DFT results

With r2SCAN, we obtain for Zr3Cu4Si2 (P-62m) a degree of current spin polarization (negative when minority-spin dominated) of 0.00 %, a minimum plasma frequency over all directions of 2.03 eV, an ωp (maximum over directions) of 2.30 eV, a ρλ product of 31.1 10⁻¹⁶ Ω m², a best-axis resistivity scaling figure of merit ρ0 × λ of 29.5 10⁻¹⁶ Ω m² and a worst-axis ρλ product of 32.0 10⁻¹⁶ Ω m². With r2SCAN+rVV10, we obtain for YTlSn (I41/amd) a degree of current spin polarization (negative when minority-spin dominated) of 0.00 %, an rms electron velocity at the Fermi level of 6.37 10⁵ m/s, a minimum plasma frequency over all directions of 3.34 eV, a ρλ product of 20.7 10⁻¹⁶ Ω m², a best-axis resistivity scaling figure of merit ρ0 × λ of 17.7 10⁻¹⁶ Ω m² and a worst-axis ρλ product of 31.7 10⁻¹⁶ Ω m². With r2SCAN, we obtain for ScGe2 (scandium digermanide) (Cmcm) a degree of current spin polarization (negative when minority-spin dominated) of 0.00 %, a minimum plasma frequency over all directions of 4.20 eV, an ωp (maximum over directions) of 6.62 eV, a ρλ product of 13.1 10⁻¹⁶ Ω m², a best-axis resistivity scaling figure of merit ρ0 × λ of 9.6 10⁻¹⁶ Ω m² and a worst-axis ρλ product of 20.1 10⁻¹⁶ Ω m². Calculations on YSiB (P-6m2) with r2SCAN yield a degree of current spin polarization (negative when minority-spin dominated) of 0.00 %, a minimum plasma frequency over all directions of 3.59 eV, an ωp (maximum over directions) of 3.70 eV, a ρλ product of 27.7 10⁻¹⁶ Ω m², a best-axis resistivity scaling figure of merit ρ0 × λ of 26.8 10⁻¹⁶ Ω m² and a worst-axis ρλ product of 28.2 10⁻¹⁶ Ω m². Calculations on CsSn6Te8 (P-3) with r2SCAN+rVV10 yield a degree of current spin polarization (negative when minority-spin dominated) of 0.00 %, an rms electron velocity at the Fermi level of 3.56 10⁵ m/s, a minimum plasma frequency over all directions of 1.29 eV, a ρλ product of 62.5 10⁻¹⁶ Ω m², a best-axis resistivity scaling figure of merit ρ0 × λ of 33.3 10⁻¹⁶ Ω m² and a worst-axis ρλ product of 111.4 10⁻¹⁶ Ω m². Calculations on WMo3 (Fm-3m) with r2SCAN yield a degree of current spin polarization (negative when minority-spin dominated) of 0.00 %, a minimum plasma frequency over all directions of 7.37 eV, an ωp (maximum over directions) of 7.37 eV, a ρλ product of 7.8 10⁻¹⁶ Ω m², a best-axis resistivity scaling figure of merit ρ0 × λ of 7.8 10⁻¹⁶ Ω m² and a worst-axis ρλ product of 7.8 10⁻¹⁶ Ω m². With r2SCAN, we obtain for Ba2IrAu (P-3m1) a degree of current spin polarization (negative when minority-spin dominated) of 0.00 %, a minimum plasma frequency over all directions of 2.03 eV, an ωp (maximum over directions) of 2.69 eV, a ρλ product of 49.0 10⁻¹⁶ Ω m², a best-axis resistivity scaling figure of merit ρ0 × λ of 39.2 10⁻¹⁶ Ω m² and a worst-axis ρλ product of 55.9 10⁻¹⁶ Ω m². With r2SCAN, we obtain for RbPd4Sb12 (Im-3) a degree of current spin polarization (negative when minority-spin dominated) of 0.00 %, a minimum plasma frequency over all directions of 3.55 eV, an ωp (maximum over directions) of 3.55 eV, a ρλ product of 19.7 10⁻¹⁶ Ω m², a best-axis resistivity scaling figure of merit ρ0 × λ of 19.7 10⁻¹⁶ Ω m² and a worst-axis ρλ product of 19.7 10⁻¹⁶ Ω m². Calculations on Ba3Nb16O23 (Cmmm) with r2SCAN yield a degree of current spin polarization (negative when minority-spin dominated) of 0.00 %, a minimum plasma frequency over all directions of 1.29 eV, an ωp (maximum over directions) of 2.98 eV, a ρλ product of 42.3 10⁻¹⁶ Ω m², a best-axis resistivity scaling figure of merit ρ0 × λ of 21.7 10⁻¹⁶ Ω m² and a worst-axis ρλ product of 102.8 10⁻¹⁶ Ω m². Calculations on MgPdZn2 (I4/mmm) with r2SCAN+rVV10 yield a degree of current spin polarization (negative when minority-spin dominated) of 0.00 %, an rms electron velocity at the Fermi level of 11.50 10⁵ m/s, a minimum plasma frequency over all directions of 5.22 eV, a ρλ product of 12.2 10⁻¹⁶ Ω m², a best-axis resistivity scaling figure of merit ρ0 × λ of 10.6 10⁻¹⁶ Ω m² and a worst-axis ρλ product of 17.4 10⁻¹⁶ Ω m². Calculations on Sc2Ni3Si (R-3m) with r2SCAN yield a degree of current spin polarization (negative when minority-spin dominated) of 0.00 %, a minimum plasma frequency over all directions of 3.67 eV, an ωp (maximum over directions) of 5.82 eV, a ρλ product of 11.9 10⁻¹⁶ Ω m², a best-axis resistivity scaling figure of merit ρ0 × λ of 7.8 10⁻¹⁶ Ω m² and a worst-axis ρλ product of 16.2 10⁻¹⁶ Ω m². Calculations on Li4Ba3Bi4 (Immm) with r2SCAN yield a degree of current spin polarization (negative when minority-spin dominated) of 0.00 %, a minimum plasma frequency over all directions of 0.47 eV, an ωp (maximum over directions) of 1.80 eV, a ρλ product of 127.1 10⁻¹⁶ Ω m², a best-axis resistivity scaling figure of merit ρ0 × λ of 66.8 10⁻¹⁶ Ω m² and a worst-axis ρλ product of 610.3 10⁻¹⁶ Ω m². Calculations on ThRu2Al10 (Cmcm) with r2SCAN yield a degree of current spin polarization (negative when minority-spin dominated) of 0.00 %, a minimum plasma frequency over all directions of 1.88 eV, an ωp (maximum over directions) of 2.34 eV, a ρλ product of 43.4 10⁻¹⁶ Ω m², a best-axis resistivity scaling figure of merit ρ0 × λ of 33.8 10⁻¹⁶ Ω m² and a worst-axis ρλ product of 59.4 10⁻¹⁶ Ω m². Calculations on Ti4Zn3Al (Pmmm) with r2SCAN yield a degree of current spin polarization (negative when minority-spin dominated) of 0.00 %, a minimum plasma frequency over all directions of 3.00 eV, an ωp (maximum over directions) of 4.68 eV, a ρλ product of 14.5 10⁻¹⁶ Ω m², a best-axis resistivity scaling figure of merit ρ0 × λ of 11.3 10⁻¹⁶ Ω m² and a worst-axis ρλ product of 22.0 10⁻¹⁶ Ω m². Calculations on Y5InSe4 (I4/m) with r2SCAN+rVV10 yield a degree of current spin polarization (negative when minority-spin dominated) of 0.00 %, an rms electron velocity at the Fermi level of 6.27 10⁵ m/s, a minimum plasma frequency over all directions of 3.40 eV, a ρλ product of 23.9 10⁻¹⁶ Ω m², a best-axis resistivity scaling figure of merit ρ0 × λ of 19.5 10⁻¹⁶ Ω m² and a worst-axis ρλ product of 26.8 10⁻¹⁶ Ω m². Calculations on Mg2B (R-3m) with r2SCAN yield a degree of current spin polarization (negative when minority-spin dominated) of 0.00 %, a minimum plasma frequency over all directions of 5.11 eV, an ωp (maximum over directions) of 6.19 eV, a ρλ product of 13.5 10⁻¹⁶ Ω m², a best-axis resistivity scaling figure of merit ρ0 × λ of 12.4 10⁻¹⁶ Ω m² and a worst-axis ρλ product of 16.7 10⁻¹⁶ Ω m². Calculations on Ba2RhCu (P63/mmc) with r2SCAN+rVV10 yield a degree of current spin polarization (negative when minority-spin dominated) of 0.00 %, an rms electron velocity at the Fermi level of 4.24 10⁵ m/s, a minimum plasma frequency over all directions of 1.76 eV, a ρλ product of 52.3 10⁻¹⁶ Ω m², a best-axis resistivity scaling figure of merit ρ0 × λ of 35.9 10⁻¹⁶ Ω m² and a worst-axis ρλ product of 67.7 10⁻¹⁶ Ω m². With r2SCAN+rVV10, we obtain for Ba4As3 (I-43d) a degree of current spin polarization (negative when minority-spin dominated) of -1 %, an rms electron velocity at the Fermi level of 1.47 10⁵ m/s, a minimum plasma frequency over all directions of 1.41 eV, a ρλ product of 42.9 10⁻¹⁶ Ω m², a best-axis resistivity scaling figure of merit ρ0 × λ of 42.9 10⁻¹⁶ Ω m² and a worst-axis ρλ product of 42.9 10⁻¹⁶ Ω m². With r2SCAN+rVV10, we obtain for Li3AgGe (Cmcm) a degree of current spin polarization (negative when minority-spin dominated) of 0.00 %, an rms electron velocity at the Fermi level of 6.88 10⁵ m/s, a minimum plasma frequency over all directions of 3.57 eV, a ρλ product of 15.1 10⁻¹⁶ Ω m², a best-axis resistivity scaling figure of merit ρ0 × λ of 10.8 10⁻¹⁶ Ω m² and a worst-axis ρλ product of 25.0 10⁻¹⁶ Ω m². With r2SCAN, we obtain for Pt2Si (I4/mmm) a degree of current spin polarization (negative when minority-spin dominated) of 0.00 %, a minimum plasma frequency over all directions of 6.21 eV, an ωp (maximum over directions) of 9.22 eV, a ρλ product of 10.9 10⁻¹⁶ Ω m², a best-axis resistivity scaling figure of merit ρ0 × λ of 6.4 10⁻¹⁶ Ω m² and a worst-axis ρλ product of 16.9 10⁻¹⁶ Ω m². With r2SCAN, we obtain for CaNiN (calcium nickel nitride) (P4_2/mmc) a degree of current spin polarization (negative when minority-spin dominated) of 0.00 %. With r2SCAN, we obtain for Hf5Si3N (P6_3/mcm) a degree of current spin polarization (negative when minority-spin dominated) of 0.00 %, a minimum plasma frequency over all directions of 2.39 eV, an ωp (maximum over directions) of 3.48 eV, a ρλ product of 26.6 10⁻¹⁶ Ω m², a best-axis resistivity scaling figure of merit ρ0 × λ of 18.2 10⁻¹⁶ Ω m² and a worst-axis ρλ product of 34.7 10⁻¹⁶ Ω m². Calculations on Ti4Re3Ni (P4/mmm) with r2SCAN yield a degree of current spin polarization (negative when minority-spin dominated) of 0.00 %, a minimum plasma frequency over all directions of 4.29 eV, an ωp (maximum over directions) of 4.75 eV, a ρλ product of 11.3 10⁻¹⁶ Ω m², a best-axis resistivity scaling figure of merit ρ0 × λ of 9.9 10⁻¹⁶ Ω m² and a worst-axis ρλ product of 15.7 10⁻¹⁶ Ω m². With r2SCAN+rVV10, we obtain for Sb2I2F11 (C2) a degree of current spin polarization (negative when minority-spin dominated) of 0.00 %, an rms electron velocity at the Fermi level of 3.33 10⁵ m/s, a minimum plasma frequency over all directions of 0.08 eV, a ρλ product of 76.5 10⁻¹⁶ Ω m², a best-axis resistivity scaling figure of merit ρ0 × λ of 25.9 10⁻¹⁶ Ω m² and a plasma frequency for light polarized along a of 1.07 eV.